Calculated properties

K in Im-3m, (110) surface, 7.4 Å film
functional: DFT-r2SCAN
remark: doubtful: the k-mesh, or the interpolation on it, may be too coarse
work function: 2.4 eV
experiment: work function 2.39 eV (single crystal, (110) face)

(100) orthorhombic NbTaP2 surface in Imm2, d_slab = 6.6 Å
functional: DFT (LDA)
work function: 4.9 eV

(110) tetragonal TiHfN2 surface in P4/mmm, d_slab = 8.7 Å
functional: DFT (LDA)
work function: 2.6 eV

(11-20) trigonal WTaN2 surface in P3m1, d_slab = 4.5 Å
functional: DFT-PBEsol
work function: 3.5 eV

(001) tetragonal Fe2Si surface in I4/mmm, d_slab = 17.6 Å
functional: DFT (LDA)
work function: 4.6 eV

TiHfSi2, (100)-oriented slab, film thickness ~7 Å, plane indexed on the ordered lattice, Nb replacing the outermost Ti atoms
functional: DFT-HSE06
remark: doubtful: this k-mesh is coarse for a metal
work function: 3.9 eV

η-TiNi3 in P63/mmc, (0001) surface, 14.4 Å film
functional: DFT-r2SCAN
work function: 5.1 eV

(0001) hexagonal SnCu3 surface in P63/mmc, d_slab = 4.2 Å
functional: MS2
work function: 4.5 eV